DFT results

compound; case; theory; remark; ¹⁷O quadrupolar coupling constant C_Q [MHz]; electric field gradient asymmetry parameter
In-Zn-O in the amorphous phase (In:Zn at. ratio 2:1); "O atom (bonded to 3 In and 1 Zn; 3.06 Å from the defect) at an O vacancy (charge +2; the missing O was bonded to 4 In and 1 Zn; nearest metals In at 2.3 Å, In at 2.3 Å, Zn at 2.4 Å, In at 2.4 Å and In at 2.5 Å)"; r²SCAN; "such values missed their lab check; a learned potential made the glass"; -3.33; 0.67